Calculated properties

LaInS<sub>2</sub> (lanthanum indium sulfide) (No. 194) by r²SCAN+rVV10 shifted to the HSE06 gap -> real part of the refractive index at 589 nm with the electric field perpendicular to c 2.93, RI at 589 nm (along c) 2.95
Ba<sub>2</sub>Cu<sub>2</sub>SeSF<sub>2</sub> (No. 99) by r2SCAN -> Ba 5p orbital occupancy per atom 5.9, occupied Ba 5p band center relative to the valence band maximum -12.99 eV, Cu 3d orbital occupancy per atom 9.8, occupied Cu 3d band center relative to the valence band maximum -1.90 eV, Se 4p orbital occupancy per atom 5.1, occupied Se 4p band center relative to the valence band maximum -3.27 eV
intermetallic BaMg<sub>2</sub>AgIn (No. 107) by r2SCAN -> formation enthalpy -0.29 eV per atom
intermetallic LaScPt (No. 129) by r2SCAN -> density of states at the Fermi energy 1.07 per eV per atom
Ca<sub>4</sub>MnTa<sub>3</sub>N<sub>8</sub> (calcium manganese tantalum nitride) (No. 166) by r2SCAN -> size of the spin moment per manganese atom with spin-orbit interaction included 3.93 μB, total spin magnetization with SOC 4.54 μB per formula unit
intermetallic CsNa<sub>5</sub>Au<sub>2</sub> (No. 71) by r2SCAN -> theoretical E<sub>gap</sub> 0.00 eV
La<sub>6</sub>SeS<sub>5</sub> (No. 12) by r²SCAN+rVV10 -> C46 32.2 GPa
Pa<sub>2</sub>IBr<sub>8</sub> (No. 12) by r²SCAN+rVV10 -> atomic volume 40.6 Å^3/atom
Ba2Ca2OSe2F2 (I4/mmm) by r2SCAN -> conduction-band effective mass 0.69 m0
NaBiCrMoO<sub>8</sub> (No. 82) by r2SCAN -> highest pure quadrupole resonance frequency of molybdenum 0.634 MHz
Rb<sub>2</sub>GaTe<sub>3</sub>O<sub>12</sub> (No. 166) by r2SCAN -> V<sub>zz</sub>(Rb) 0.76 ×10²¹ V/m², Rb-site field-gradient asymmetry parameter 0.00, magnitude of the Rb quadrupole coupling constant 2.44 MHz, highest pure quadrupole resonance frequency of rubidium 1.22 MHz, V<sub>zz</sub>(Ga) 0.09 ×10²¹ V/m², Ga-site field-gradient asymmetry parameter 0.00
intermetallic Rh<sub>2</sub>AgZn<sub>3</sub> (No. 123) by r2SCAN -> unscreened free-electron (Drude) plasma energy 5.32 eV, lowest principal unscreened plasma frequency 4.62 eV, lowest bulk plasmon energy 12.40 eV, −ε′/ε″ (633 nm) 0.21, solar absorptance of an opaque sample 40 %, daylight transmission at 10 nm thickness 26 %
intermetallic URhAl (No. 189) by r2SCAN -> optical absorption per unit volume of a small spherical particle in water between 400 and 700 nm 13 μm²/μm³, optical absorption per unit volume of a small spherical particle in water between 700 and 1350 nm 4.0 μm²/μm³
Ca3YMn3O15B4 (Pm) by HSE06 -> theoretical minimum vertical gap between the valence and conduction bands 3.30 eV
Ce<sub>4</sub>AmN<sub>5</sub> (cerium americium nitride) (No. 139) by r2SCAN -> Am 5f orbital occupancy per atom 6.4, centroid of the occupied Am 5f PDOS (E<sub>F</sub> = 0) -0.68 eV, N 2p orbital occupancy per atom 3.9, centroid of the occupied N 2p PDOS (E<sub>F</sub> = 0) -2.85 eV
Ba3BN3 (P4/mmm) by r²SCAN shifted to the HSE06 gap -> long-wavelength limit of the optical refractive index n<sub>∞</sub> 2.31, high-frequency relative permittivity 5.35, optical constant n at 589 nm 2.43, long-wavelength birefringence 0.472, double refraction for 589 nm light 0.824, threshold energy for direct absorption of 1 per micrometer 1.44 eV